Calculated properties

[r²SCAN] tetragonal ZrNi4P2 (space group #136): volumetric mass density = 7.64 g/cc, energy above the convex hull of competing phases = -20 meV per atom, crystal binding energy relative to isolated atoms = 5.29 eV/atom, electronic density of states at the Fermi level N(EF) = 0.82 per eV per atom
[r²SCAN+rVV10] monoclinic LaI2Cl (space group #11): K0 = 31 GPa
[r²SCAN] orthorhombic BaYScTe4 (space group #62): formation energy per atom = -1.75 eV/atom
[r²SCAN] pyrochlore Sn2Ta2O7: magnetic moment = 0.00 μB per atom
[r²SCAN] Ni3BeSi2 (space group P212121): K0 = 209 GPa
[r²SCAN] triclinic Ag3Cu4O8 (space group #2): volume = 12.3 Å3/atom
[r²SCAN] orthorhombic W7N8 (space group #40): volume = 10.6 Å3/atom
[r²SCAN] tetragonal ScZrRuCu (space group #129): magnetic moment = 0.00 μB per atom
[r²SCAN] VRu2Os3 (space group P-62m): formation energy per atom = -0.08 eV/atom
[r²SCAN] tetragonal Zr4NbGe3 (space group #140), (111) surface: WF = 3.93 eV
[r²SCAN] cubic MnCu7 (space group #225): volume = 11.9 Å3/atom
[HSE06] orthorhombic NiTiF8 (space group #62): calculated energy band gap = 3.53 eV
[HSE06] trigonal Al2Cr4O9 (space group #165): calculated smallest direct band-gap energy Eg,dir = 4.90 eV, energy above the convex hull of competing phases = 10 meV per atom
[HSE06] monoclinic BaInF5 (space group #14): calculated energy band gap = 7.23 eV
[r²SCAN+rVV10] monoclinic NaAgSc2O4 (space group #10): volumetric mass density = 4.94 g/cc, energy above the convex hull of competing phases = 62 meV per atom, crystal binding energy relative to isolated atoms = 5.79 eV/atom
[r²SCAN+rVV10] trigonal Ga37As34 (space group #143): formation energy per atom = -0.37 eV/atom